LAK on r2SCAN geometries gives an O atom (neighbours Ga at 1.88 Å (which has 3 O), Ga at 1.90 Å (4 O), Ga at 1.98 Å (5 O), In at 2.63 Å (6 O); 3.23 Å from the defect) at an O vacancy (charge +1; the missing O was bonded to 1 Ga and 3 Zn; nearest metals Ga at 1.6 Å, Zn at 2.0 Å, Zn at 2.7 Å, Zn at 2.8 Å and Ga at 3.6 Å) in amorphous InGaZnO4 (remark: not checked against measurements; a learned potential made the glass; this form is never the stable one in HSE06) an isotropic component of the ¹⁷O hyperfine tensor of -25.3 MHz, a principal ¹⁷O HFCC (smallest in magnitude) of -14.0 MHz, a ¹⁷O hyperfine principal value (intermediate in magnitude) of -14.1 MHz and a ¹⁷O hyperfine coupling Azz (largest-magnitude principal value) of -47.8 MHz. ωB97M-V/SMD//B3LYP-D4 predicts that Si–O bond cleavage in SiF3-OSi(OH)2F (a cluster model of SiO2) by HF together with H3O⁺ in aqueous solution (associative mechanism, 3 additional explicit waters, preformed etchant complex at 1 mol/L) (remark: this method missed its lab check) has a gas-phase electronic contribution to ΔG‡ at 25 °C of 9.1 kJ/mol, a solvation part of ΔG_act (continuum model, T = 25 °C) of -52.1 kJ/mol, a zero-point vibrational energy (ZPVE) contribution to the Gibbs energy of activation at 25 °C of 21.5 kJ/mol, a thermal enthalpy contribution to ΔG‡ at 25 °C of -3.7 kJ/mol and an entropy term (-TΔS) of the free energy barrier at 25 °C of 66.3 kJ/mol. B2GP-PLYP-D3(BJ)//ωB97X-D3(BJ) gives gaseous LaH2(OH) (name: dihydrido(hydroxo)lanthanum) (remark: not checked against measurements) a vertical ionization energy of 8.48 eV, an adiabatic ionisation potential (AIP) for forming the rearranged cation of 6.09 eV, a vertical electron affinity (VEA) of 0.56 eV, an adiabatic electron affinity Eea of 0.65 eV and a vertical detachment energy (VDE) of the anion of 0.73 eV. ωB97M-V/C-PCM//B3LYP-D4 gives the aqueous cleavage of the Si-H bond of Si(OSiH3)3-H (a cluster model of silicon's native oxide) by HF with HCl (associative mechanism, 3 additional explicit waters, preformed etchant complex at 1 mol/L) (remark: this method missed its lab check; the change with temperature is unreliable) a log10 of the reaction rate per bond in 1/s from the Eyring equation at 80 °C with the preassociated etchant complex at 1 M of -2.4. ωB97M-V//r2SCAN+rVV10 gives MoO2Cl2(ads) on surface-fluorinated wurtzite-structure ZnO(10-10) with 11.9 F per 100 Å² (molecularly adsorbed at 0.75 per nm²) (remark: not checked against measurements; partly dissociated, with a bond stretched by over 18%; the surface is metastable, as it has a lower form; at best metastable, as a reacted form is lower in r2SCAN+rVV10; a bond of the surface opens) an Ead (negative values indicate attraction to the surface) of -1.30 eV. B2GP-PLYP-D3(BJ)//ωB97X-D3(BJ) gives the gas-phase dissociative ionization e⁻ + AsMe2(NCO) → AsMe(NCO)⁺ + CH3 + 2 e⁻ (remark: not checked against measurements) a thermochemical onset at 0 K of 10.58 eV. LAK on r2SCAN geometries gives an O atom (bonded to 1 Ga and 3 Zn; 2.86 Å from the defect) at interstitial H (charge -1; as H on metal; nearest metals Zn at 1.6 Å, Zn at 1.7 Å, Zn at 2.9 Å, Ga at 3.0 Å and Zn at 3.2 Å) in amorphous gallium zinc oxide with an atomic Ga:Zn ratio of 1:2 (remark: such values missed their lab check; a learned potential made the glass; usually not the lowest form at this charge) a ¹⁷O quadrupole coupling C_Q (eQV_zz/h) of -1.95 MHz. PBEsol at r2SCAN's lattice gives a defect pair of C substituting for Si and Hf substituting for Si in β-silicon nitride (charge state 0, C1 symmetry, close to Cs) a shortest C–N bond length at the defect of 1.350 Å. transition-state theory on r2SCAN+rVV10 gives the reaction HfCl4 → HfCl3* + Cl* at a full inhibitor layer of iodoethane (bound by EtI → C2H5* + I*; 1.7 per nm²), less one molecule per cell, on amorphous HfO2 with 6.7 OH/nm² (1.19 nm² supercell, gas pressure 10 Pa) (remark: not checked against measurements; one patch of a glass that a learned potential made; the product can fall back, so it assumes a further step that takes 1 s; with estimated vibrations) a log10(net TOF / s⁻¹) at 150 °C, without competing reactions of -14.3, a log10(net TOF / s⁻¹) at 250 °C, without competing reactions of -11.4 and a log10(net TOF / s⁻¹) at 350 °C, without competing reactions of -9.5. PBEsol on r2SCAN+rVV10 geometries gives a free-standing α-PbO2-type (Pbcn) SnO2(001) slab with 6 cation layers (orientation given in the axes of a 4.7 × 5.7 × 5.2 Å cell, both faces clean) (remark: not checked against measurements) a surface energy γ (mean of both faces) of 1.55 J/m^2, an excess energy over the rutile-type (P42/mnm) bulk crystal of 479.9 meV per cation, an excess energy of the underlying bulk polymorph over bulk rutile (P42/mnm) of 42.4 meV per cation and an absolute vacuum-level difference between the two surfaces of 0.00 eV. r2SCAN gives a Ga atom (bonded to 5 O; 3.75 Å from the defect) at an O vacancy (charge 0; the missing O was bonded to 1 In and 2 Ga; nearest metals In at 1.6 Å, Ga at 1.7 Å, Ga at 2.1 Å, Ga at 3.5 Å and Ga at 3.7 Å) in amorphous In-Ga-Zn-O (In:Ga:Zn = 1:2:1) (remark: not checked against measurements; a learned potential made the glass; with the core hole its sign may differ) a ΔEB(Ga 1s, initial state) with respect to the pristine-film Ga average of -0.27 eV and a Ga 1s binding energy shift without final-state effects, relative to the same atom in the absence of the defect of 0.03 eV. r2SCAN+rVV10 predicts that w-AlN with 16.7% In on the cation sublattice, ordered as complete columns parallel to c (Al40In8N48 supercell, zero stress) has a longitudinal acoustic velocity along c (open circuit) of 9.60 km s⁻¹. ωB97M-V//r2SCAN+rVV10 gives the ligand transfer F* + GeCl4 → Cl* + GeFCl3, which hands Cl to a top Al atom (originally bonded to 5 F) on 5-coordinate surface site on α-AlF3(01-12) (1.92 nm^2 surface supercell) (remark: r2SCAN+rVV10 missed its lab check on barriers; a lower path may exist; the ligand ends on another atom) a max_(i<j) (Ej − Ei) along the reaction path, including desorption of 1.12 eV. optB88-vdW//rev-vdW-DF2 gives SiBr3N(CH3)2* dissociation to N(CH3)2* and SiBr3* on the silicon-terminated (021) surface of C49-phase TiSi2 (a < c < b setting) (remark: not checked against measurements) a reaction energy relative to isolated adsorbed species, without coadsorbate interactions of -0.80 eV. r2SCAN predicts that GaAs in F-43m (in compression along [110], other stresses relaxed) has a lowest normal-mode frequency of a small supercell at 10% compression strain (center-of-mass translations omitted, negative for an unstable mode) of 1.82 THz and a lowest normal-mode frequency of a small supercell at 14% compression strain (center-of-mass translations omitted, negative for an unstable mode) of 1.17 THz. DD-PBE0 on r2SCAN+rVV10 geometries gives Ruddlesden-Popper-type Sr5Ti4O13 ((001) film clamped to the lattice of SrRuO3, space group Ccc2) (remark: not checked against measurements; its symmetry isn't settled) a calculated bandgap energy of 3.37 eV.